We ran r²SCAN on beta-niobium subnitride and found that its ρ(300 K) for 8 nm × 8 nm wire (r2SCAN, SOC-corrected where applicable) is 38.2 μΩ·cm, its r2SCAN Drude scattering time τ of electrons at room temperature, including any SOC correction is 9.9 fs, its phonon contribution to the resistivity at 77 K from Ziman's formula with the r2SCAN functional and any spin-orbit coupling (SOC) correction is 4.22 μΩ·cm, its bare plasma frequency from the r2SCAN functional, after any correction for spin-orbit effects is 3.89 eV, its temperature coefficient of the phonon-limited resistivity at room temperature (r2SCAN, with any spin-orbit correction) is 0.385 % per K and its ratio of the resistivity along the least conductive direction to that along the most conductive is 1.34.

When Ag2ZnSiO4 (Pc) is calculated with a photodiode's simulation (drift-diffusion, with HSE06's gap and AMSET on r2SCAN's bands), the photodiode cut-off frequency is 0.42 GHz, the bandwidth-efficiency product is 0.029 GHz and the saturation photocurrent per unit area is 91.7 A/cm².

When B6O (R-3m) (wavelength: 248, thickness: 2000, diameter: 50, bias: 3, gap: G0W0, bands: semilocal) is calculated with a photodiode's simulation (drift-diffusion, with G0W0's gap and AMSET on r2SCAN's bands), the photodiode cut-off frequency is 35.65 GHz, the quantum efficiency η at λ = 248 nm is 56 %, the bandwidth-efficiency product is 19.79 GHz and the saturation photocurrent per unit area is 3297.4 A/cm².

When Y3ThBi4 (Cmmm) is calculated with r2SCAN+rVV10, the formation energy per atom is -1.05 eV/atom.

We ran r²SCAN on CoBe (Pm-3m) and found that its net magnetization is 0.23 μB per atom.

When LaHg2(10-12) surface (P6/mmm) is calculated with r2SCAN+rVV10, the surface energy γ is 1.00 J m⁻².

When the (111) surface of TiCuSiAs (P4/nmm) is calculated with GGA-PBEsol, the WF is 4.49 eV.

We ran r2SCAN+rVV10 on SnSi3Te4 (R3m) and found that its crystal density is 5.39 g/cm3, its energy relative to competing phases is 295 meV/atom and its cohesion energy is 3.34 eV/atom.

When CuCdAlS3 (Cm) is calculated with ensemble Monte Carlo (on r2SCAN's valleys corrected by HSE06), the electron velocity roll-off from the peak field E_p to 2E_p is 27 %, the electron peak velocity v_peak is 1.75 10⁷ cm/s, the field strength at which the electron drift velocity rises to 90% of its maximum is 49 kV/cm, the Monte Carlo electron mobility along the field is 500 cm²/Vs, the field E_peak of maximum electron drift velocity is 68 kV/cm and the average electron energy at 100 kV/cm is 0.500 eV.

We ran r2SCAN+DMFT at 600 K with a fixed double counting on Heusler-type trimanganese silicide (double counting: fixed, kelvin: 600, wavelength: 532) and found that its DMFT reflectance at 532 nm is 63 %, its α_DMFT(λ = 532 nm) is 96.8 per μm, its conductivity spectral weight from 0 to 0.5 eV in DMFT, normalised to its band-theory value is 65 %, its fraction of incident solar energy absorbed by the flat metal surface in DMFT is 36 % and its DMFT luminous transmittance of a 10 nm thick metallic film is 15 %.

When AgZnGaTe3 (C2221) is calculated with G0W0 from r2SCAN (with r2SCAN's spin-orbit coupling added), the calculated lowest direct energy gap at the G0W0 level including spin–orbit interaction is 1.35 eV and the calculated direct QP gap minus fundamental QP gap (G_0W_0, SOC included) is 0.00 eV.

We ran r2SCAN+U on CuV5O12 (C2) and found that its bulk elastic modulus is 67 GPa.